First-principles data

Al10CoTa in R-3, #148 by DFT (PBEsol) → unit-cell parameter a 4.909 Å, lattice parameter c 26.14 Å, density 4.654 g/cc, average distance from each atom to its closest neighbor 2.674 Å, shortest center-to-vertex distance in the Ta coordination polyhedron 2.768 Å, longest Ta–neighbour distance in the first coordination sphere 2.834 Å
NaInO2 in R-3m, +2% uniaxial strain along [11-20] by DFT (PBEsol) → average volume per atom 12.6 Å³/atom